{"formula": "Ti3N2P2", "sg": "P21/m", "xc": "DFT (LDA)", "density of electronic states g(E) within roughly 0.4 eV on either side of the Fermi level [states/eV per atom]": 0.210}
{"formula": "W2Sn2S5Te3", "sg": "P3m1", "case": "+1% isotropic strain within the (0001) plane", "xc": "r2SCAN+D3(BJ)", "density of electronic states g(E) within roughly 0.4 eV on either side of the Fermi level [states/eV per atom]": 0.222, "E_strain [meV per atom]": 2.710, "average in-plane stress (tensile positive) [GPa]": 1.884}
{"formula": "Sn8C7Ge", "sg": "P3m1", "xc": "DFT (LDA)", "density of electronic states g(E) within roughly 0.4 eV on either side of the Fermi level [states/eV per atom]": 0.137}
{"formula": "hafnium vanadium tantalum nitride (HfV2TaN4)", "sg": "P3m1", "case": "in the unit cell of HfTi2TaN4", "xc": "DFT (PBE)", "density of electronic states g(E) within roughly 0.4 eV on either side of the Fermi level [states/eV per atom]": 0.497}